Ca3FeRhO6 in R-3c, #167, for T = 300 K | r2SCAN+U | 50% quantile of the κ_L-weighted phonon frequency distribution 90 cm⁻¹ | 90% quantile of the κ_L-weighted phonon frequency distribution 266 cm⁻¹